Compound & Case & Theory & Remark & Cross section at the 1st of 3 maxima in the O K-edge NEXAFS spectrum [Mb] & Absolute height of the 2nd of 3 peaks in the oxygen K-edge absorption spectrum [Mb] & Oxygen K-edge X-ray absorption cross section at peak 3 of 3 [Mb] \\
\hline
amorphous In-Ga oxide (In:Ga = 2:1) & O atom (neighbours In at 2.08 Å (which has 5 O), In at 2.11 Å (5 O), In at 2.18 Å (6 O); 2.24 Å from the defect) at an O vacancy (charge +2; the missing O was bonded to 3 In; nearest metals In at 2.2 Å, In at 2.3 Å, In at 2.5 Å, In at 3.4 Å and In at 3.4 Å), 1 eV broadening, energy scale calibrated to ZnO's measured peak & LAK with a full core hole on r2SCAN geometries & not checked against measurements; a learned potential made the glass & 1.21 & 0.65 & 0.57 \\